crystal, symmetry, functional, remark, result, experiment
triclinic rubidium iron bromide (RbFeBr3), #2, DFT-HSE06, -, largest magnitude of the magnetisation integrated over one Fe-centred atomic sphere 3.56 μ_B, "RbFeBr3 (P63cm): ordered moment = 2.2 μB (powder, for Fe, 1.7 K, triangular model, all Fe moments equal; collinear model fits equally well, neutron diffraction)"
tetragonal intermetallic LaZrPt, #129, DFT-r2SCAN, "metallic, and in good metals electrons carry most of the heat", Pugh ratio (K/G) 3.59; longitudinal sound velocity 3.72 km/s; transverse sound velocity 1.67 km/s; mean sound velocity vm 1.89 km/s; Debye temperature θD 190 K; lower limit of lattice thermal conductivity 0.45 W/mK, -
monoclinic cesium potassium manganese bromide (CsKMnBr4), #11, r2SCAN+U+rVV10, -, maximum spin moment within an atomic sphere 4.38 μ_B, -
orthorhombic Na3B5O9·H2O, #29, DFT-r2SCAN, -, average volume per atom 9.4 Å³ per atom, -